Computed values

At the LAK on r2SCAN geometries level, an O atom (bonded to 1 In and 3 Ga; 3.67 Å from the defect) at interstitial H (charge -1; as a hydroxyl; nearest metals Ga at 2.4 Å, Zn at 2.5 Å, Zn at 2.9 Å, Zn at 2.9 Å and Ga at 3.1 Å) in amorphous InGaZnO4 (cooled at 3 K/ps) (remark: such values missed their lab check; a learned potential made the glass; metals trap two of the electrons, and in HSE06 such forms are almost never as stable as charge +1) shows a C_Q(¹⁷O) of -3.11 MHz.